We ran PBEsol on (Bi, Sc) co-substituted perovskite SrTiO3 (4 Bi on Sr sites and 4 Sc on Ti sites per 8 formula units) (single SQS, fully relaxed, space group Cc, pseudocubic a ≤ b ≤ c) (remark: not checked against measurements; omits the quantum motion that keeps real SrTiO3 non-polar; includes local shifts around the defects) and found that its average polar shift of Ti in the a direction is 0.025 Å, its average polar displacement of Ti along b is 0.154 Å and its mean Ti polar displacement ⟨uc⟩ is 0.154 Å.